DFT results

Q: What does DFT-r2SCAN give for ScPd7Ga2 (I4/mmm)?
A: The electronic density of states near the Fermi level (within about 0.2 eV) is 0.168 states/eV per atom.

Q: What does HSE06+D3(BJ) give for SSb3Te2 (P-3m1)?
A: The calculated HOMO-LUMO gap is 0.041 eV.

Task: estimate the DFT-r2SCAN result for CsK2OsO4 (cesium potassium osmium oxide) (I-4m2).
Answer: unit-cell parameter a 6.435 Å, c lattice constant 7.676 Å, D_calc 4.862 g/cm³, mean nearest-neighbour distance 2.239 Å and smallest interatomic separation 1.837 Å

Q: What does DFT-PBEsol give for a Sc_U center (site 1 of 4) in B3C5U4 (Pmm2) (12.5% Sc)?
A: The electronic density of states near the Fermi level (within about 0.4 eV) is 1.011 states/eV per atom.

Q: What does GW (G0W0 from r2SCAN) give for a Sb_P center in AgCu2PS4 (Pmn2_1) (1 in 4)?
A: The calculated maximum gap around the Fermi energy is 1.402 eV and the calculated HOMO-LUMO gap is 1.402 eV.

Q: What does DFT-PBEsol give for a V_K^0 center (9-fold site) in intermetallic Cs3RbK2Bi2 (P3m1) (32-atom cell, from the pure elements)?
A: The formation energy E_f is 1.19 eV.

Task: estimate the DFT-HSE06 result for a La_Ca center in intermetallic CaRhAl5 (P4/mmm) (1 in 4) (remark: doubtful).
Answer: energy of substitution -0.97 eV

Task: estimate the PET-OMAD-S (machine-learned potential) result for a Sc_Zr center in intermetallic ZrNiAl (P-62m) (1 in 9).
Answer: energy of substitution -0.01 eV

Task: estimate the DFT-HSE06 result for intermetallic PuZnGa (Imma).
Answer: magnetic moment 1.84 μB/atom

Task: estimate the PET-OMAD-S (machine-learned potential) result for intermetallic Cu8Au (Immm).
Answer: ΔE_f 0.01 eV/atom

Q: What does EV93 give for the (100) surface of RbCl3 (P-1) (5.5 Å film)?
A: The E_vac − E_VBM is 6.70 eV.

Q: What does SOGGA11 give for Ge substituting for Al (site 2 of 2) in In3GaAl2As6 (Pm) (1 in 4) (remark: doubtful: it includes the strain energy of another functional's geometry)?
A: The energy of substitution is 1.94 eV.

Task: estimate the SevenNet-l3i5 (machine-learned potential) result for the (110) surface plane of Fe3Al2B2 (iron aluminum boride) (Cmmm) (14.2 Å film).
Answer: surface energy 2.74 J/m^2

Q: What does BEEF-vdW give for Ga substituting for Co (next to 8 Co) in Fe3Co5 (R-3m) (1 in 20) (remark: doubtful: it includes the strain energy of another functional's geometry)?
A: The energy of substitution is -0.91 eV.

Task: estimate the DFT-HSE06 result for the (110) surface plane of intermetallic Y2PdGa (P4/mmm) (7.4 Å film) (remark: doubtful).
Answer: electronic density of states near the Fermi level (within about 0.2 eV) 0.709 states/eV per atom

Q: What does optB88-vdW give for CrMn2Ni (P4/mmm) (remark: doubtful: the average over energy may be far from the value at the Fermi level itself, and can even change the other way)?
A: The spin polarisation near the Fermi level is -29.75 %.

Q: What does DFT-HSE06 give for the (001) surface of Na2Cu2ZrS4 (C2/m) (6.5 Å film)?
A: The calculated lowest direct bandgap is 1.038 eV.

Task: estimate the r2SCAN+rVV10 result for a Pd_Zn center in monoclinic O4WZn (1 in 4).
Answer: total magnetization of the cell 2 μB and highest spin moment of any atom 1.311 μB

Task: estimate the DFT-PBEsol result for Mn3AuN (Pm-3m) (remark: not the ground state).
Answer: electronic density of states near the Fermi level (within about 0.4 eV) 0.721 states/eV per atom, spin polarisation near the Fermi level -9.01 % and highest spin moment of any atom 2.911 μB

Task: estimate the DFT (LDA) result for As3Cd2PSi2 (C2).
Answer: V/N 22.5 Å^3/atom

Q: What does WC give for an Au_Si center in wurtzite-stannite Cu2MgSe4Si (1 in 4) (remark: doubtful: it includes the strain energy of another functional's geometry)?
A: The energy of substitution is 2.70 eV.

Task: estimate the DFT-r2SCAN result for a neutral H vacancy in SrAsH (R3m) (48-atom cell) (remark: doubtful).
Answer: total magnetization of the cell 0.500 μB and highest spin moment of any atom 0.272 μB

Task: estimate the DFT-r2SCAN result for a V_Te^0 center (next to 6 In) in GeIn2STe2 (P3m1) (24-atom cell).
Answer: electronic density of states near the Fermi level (within about 0.4 eV) 0.280 states/eV per atom

Task: estimate the PET-OMAD-S (machine-learned potential) result for the (001) surface plane of GeSi3 (Pmmn) (16.4 Å film, hydrogen-capped) (remark: doubtful: the cell's symmetry or starting geometry may have kept it from a lower structure).
Answer: surface formation energy with respect to the bulk and H2 molecules 0.497 J/m^2